Computed values

When a neutral Co-on-Ru antisite in MgRuCoSi (space group F-43m) (32-atom cell, from the pure elements) is calculated with HSE06 (remark: doubtful: it includes the strain energy of another functional's geometry), the formation energy E_f is 0.7 eV.